Calculated properties

We ran CCSD(T)//ωB97X-D3(BJ) on the gas-phase abstraction pathway from Ga(CH<sub>3</sub>)<sub>3</sub> + O to Ga(CH<sub>2</sub>)(CH<sub>3</sub>)<sub>2</sub> + OH and found that its enthalpy of reaction at 298 K is -11.4 kJ mol⁻¹.
We ran r2SCAN ΔSCF on r2SCAN+rVV10 geometries on a Br atom (in Br3Zr; bonded to Zr) of the adsorbed product of the step O-H* + ZrBr4 → O-ZrBr3* + HBr on hydroxylated (-111) surface of monoclinic ZrO<sub>2</sub> with 4.5 bridging OH groups per nm² (0.75 nm⁻² coverage) (remark: not checked against measurements; the product may have lower forms) and found that its Br 3d5/2 binding energy shift relative to Br bonded to Zr in gas-phase ZrBr<sub>4</sub> is -2.70 eV, its initial-state component of the Br 3d5/2 binding energy shift with respect to Br bound to Zr in gaseous ZrBr<sub>4</sub> is -1.78 eV and its final-state component ΔE<sub>final</sub> of the Br 3d5/2 shift from Br bonded to Zr in ZrBr<sub>4</sub> gas is -0.92 eV.
We ran optB88-vdW//rev-vdW-DF2 on MoOF<sub>4</sub>* on Al-precovered Mo(110), 14.3 Al nm⁻² (slab cell with a surface area of 1.12 nm²) (remark: the same calculation in rev-vdW-DF2 missed its lab check on clean surfaces; an adsorbed state may be short-lived; it may split as it lands) and found that its ΔE<sub>ads</sub> (negative for stable adsorption) is -3.57 eV and its ΔΔE_ads vs. clean surface (positive = weaker binding) is 0.13 eV.
We ran DFT (r2SCAN) on a regular Si-O bond near the interface of an orthorhombic HfO<sub>2</sub>(100) film on amorphous SiO<sub>2</sub> (0.6 Å into the amorphous SiO2 from interface 1, total charge 0, reaction: among the atoms of Si-O + H2O, a step that breaks Hf-O, Hf-O and O-H and forms Hf-O and O-H) (remark: one path at one site in one model; a more direct path may be much lower; not checked against measurements) and found that its forward barrier height is 1.87 eV and its E<sub>a</sub>,rev is 0.36 eV.
We ran DD-RSH-CAM on a Li substitutional on Zn in MgZn<sub>3</sub>Se<sub>4</sub> (magnesium zinc selenide) [P-43m] (chemically ordered alloy) (remark: a lower state may be missing; this method missed its lab check) and found that its (+/-) thermodynamic transition level above the valence band edge is 0.50 eV and its (+/-) thermodynamic transition level below the conduction band edge is 2.87 eV.
When ZrO<sub>2</sub> (polar orthorhombic Pca2₁) doped with Y on 12.5% of the cation sublattice and charge-balanced by vacancies on 3.12% of O sites (epitaxial constraint: polar phase (001), biaxial strain 0%, orientation of lowest energy for this phase, 1 SQS, Zr<sub>28</sub>Y<sub>4</sub>O<sub>62</sub>) is calculated with DFT (PBEsol) (remark: not checked against measurements; a more distorted form of the stress-free polar phase is lower), the ΔE relative to the polar Pca2_1 film is 0.0 meV per formula unit.
When an ordered monolayer of the thiol C12H10S (R-SH → RS* + ½ H2, R = biphenyl-4-yl) on pristine (110) face of RuAl (packing density 3.19 molecules/nm², 2 per supercell) is calculated with rev-vdW-DF2 (remark: this kind of calculation missed its lab check; r2SCAN+rVV10's magnetism here may be an artefact; such changes were mostly too negative; a ring has leant over, and binds through its carbons), the work function change upon coating is -1.15 eV.
When gaseous IrCp(CO)(thf) (name: carbonyl(cyclopentadienyl)(tetrahydrofuran)iridium) is calculated with ωB97X-D3(BJ), the length of the shortest bond between central Ir and ligand C is 1.822 angstrom, the longest Ir–C distance from the central atom to a ligand is 2.308 angstrom, the center–ligand internuclear distance R(Ir–O) is 2.147 angstrom, the ∠C–Ir–Cp is 139 °, the θ_C-Ir-O is 91 ° and the ∠Cp–Ir–O is 130 °.
When an ordered monolayer of the silanetriol C11H27NO3Si (O-H* + R-Si(OH)3 → O-Si(OH)2R* + H2O, R = 11-aminoundecyl) on β-Si<sub>3</sub>N<sub>4</sub>(0001) (6.0 OH/nm², 6.0 NH/nm²) (packing density 2 molecules/nm², 1 per supercell) is calculated with rev-vdW-DF2 (remark: this kind of calculation missed its lab check; such changes were mostly too negative; the silanes aren't cross-linked), the vacuum level shift ΔE<sub>vac</sub> on coating, excluding band bending is -1.36 eV.
We ran r2SCAN+rVV10 on polar orthorhombic (Pca21) ZrO2 with Y on 12.5% of the cation sites, Si on 6.25% of the cation sites and compensating vacancies on 3.12% of the O sites (stress-free, one quasi-random Zr26Y4Si2O62 cell, single domain, axis 1 the long one and 3 along the polarization as counted from fluorite) (remark: not checked against measurements) and found that its C44 is 56 GPa, its C55 is 58 GPa and its C66 is 87 GPa.
We ran ωB97M-V/SMD//B3LYP-D4 on the first transition state in the aqueous cleavage of the Sc-O bond of Sc(OH)2(H2O)-OSc(OH)2(H2O) (a cluster model of Sc2O3) by F⁻ (3 further explicit waters, etchant at 1 mol/L, a path on which the metal first binds the new group; at this point: Sc-F forms) and found that its WBI(Sc–F, forming) is 0.11.
When an O atom (bonded to 1 In, 1 Ga and 2 Zn; 3.80 Å from the defect) at an O vacancy with one H 2.9 Å away (charge -1; as H on metal; the missing O was bonded to 1 Ga and 2 Zn; the metals nearest to the vacant site are Ga at 1.5 Å, Zn at 1.7 Å, Zn at 1.8 Å, Zn at 2.7 Å and Ga at 3.3 Å) in amorphous In-Ga-Zn oxide (In:Ga:Zn = 1:3:6) is calculated with DFT (r2SCAN) (remark: not checked against measurements; a learned potential made the glass; metals trap two of the electrons, and in HSE06 such forms are almost never as stable as charge +1; without the cell's charged background, about 0.2 eV higher per unit of positive charge; with the core hole its sign may differ), the ΔE<sub>B</sub>(O 1s, initial state) with respect to the pristine-film O average is -0.11 eV and the initial-state O 1s core-level binding energy shift relative to the same atom in the defect-free structure is -0.32 eV.
We ran RPBE//rev-vdW-DF2 on the reaction C2H4* → 2 CH2* on Al-terminated D023-ZrAl3(110) and found that its activation energy from the adsorbed reactant is 1.83 eV and its apparent activation barrier, referenced to the gas-phase reactant is 1.28 eV.
When the CoSi<sub>2</sub> film grown by thermal ALD from sequential Co(CH<sub>2</sub>CHCH<sub>2</sub>)(CO)<sub>3</sub> and SiH<sub>2</sub>I<sub>2</sub> exposures, in that order, on Si-terminated CoSi<sub>2</sub>(111) (doses: 10 Pa for 2 s then 100 Pa for 10 s, with 5 s purges) is calculated with a mean-field microkinetic model on r2SCAN+rVV10//rev-vdW-DF2 (worse than guessing on published processes) (remark: this model missed its lab check; growth from the precursor alone may be false; the model has no sink for the precursor's carbon, so any that stays limits growth; unlimited, CVD-like growth from an endless supply of gas, off the film's composition, with solid C favoured), the net Co atom uptake per ALD cycle at 300 °C is 2.7 atoms/nm², the net Si atom uptake per ALD cycle at 300 °C is 0.050 atoms/nm², the net Co atom uptake per ALD cycle at 400 °C is 8.4 atoms/nm² and the net Si atom uptake per ALD cycle at 400 °C is 0.97 atoms/nm².
When an O vacancy capturing one H in amorphous In-Sn-O (In:Sn = 1:1) is calculated with DD-PBE0 (remark: a learned potential made the glass; not checked against measurements), the site-to-site variation (standard deviation) of the reaction energy per H, vacancy (q = 0) filled from H<sub>2</sub> gas to give the filled vacancy (q = +1), Fermi level at CBM is 0.35 eV and the site-to-site variation (standard deviation) of the reaction energy per H, vacancy (q = +2) filled from H<sub>2</sub> gas to give the filled vacancy (q = +1), Fermi level at CBM is 0.37 eV.
When an Au substitutional on Pd in Pd<sub>2</sub>Si (palladium silicide) [P-62m] (lowest of the nonequivalent sites, elemental-reference or zero-vacancy-energy bounds for the rich limits, equilibrium with other compounds disregarded) is calculated with RPBE on r2SCAN geometries (remark: not checked against measurements), the defect formation energy of dissolved Au, Pd-rich chemical potentials, bulk Au reference is 0.89 eV and the defect formation energy of dissolved Au, Si-rich chemical potentials, bulk Au reference is -0.10 eV.